{"compound": "barium copper silicide (BaCu3Si2)", "space_group": "Cmcm, #63", "method": "DFT-r2SCAN", "enthalpy of formation [eV per atom]": -0.24}
{"compound": "Rb2SiAs2", "space_group": "Ibam, #72", "method": "r²SCAN+rVV10", "mass density [g/cm³]": 3.66, "energy relative to competing phases [meV per atom]": -94, "cohesive energy E_c [eV per atom]": 3.10}
{"compound": "strontium titanium tantalum oxide (Sr2Ti3Ta4O18)", "space_group": "P21/c, #14", "method": "DFT-r2SCAN", "V/N [Å3/atom]": 12.2}
{"compound": "AcAl12 intermetallic", "space_group": "I4/mmm, #139", "method": "DFT-r2SCAN", "V/N [Å3/atom]": 18.1}
{"compound": "Co2MnAl", "space_group": "Fm-3m", "system": "(110) surface", "method": "RPBE", "H adsorption energy (RPBE) [eV]": -0.76}
{"compound": "stannite GaZn2CuSe4", "space_group": "I-42m, #121", "method": "r²SCAN+rVV10", "net magnetic moment μ [μ_B/atom]": 0.00}
{"compound": "Al7Ti8SbN16", "space_group": "P-1", "system": "(01-3) surface", "method": "DFT-r2SCAN", "WF [eV]": 2.74}
{"compound": "copper magnesium indium sulfide (Cu2MgIn2S5)", "space_group": "I-42d, #122", "method": "r²SCAN+rVV10", "V/N [Å3/atom]": 21.2}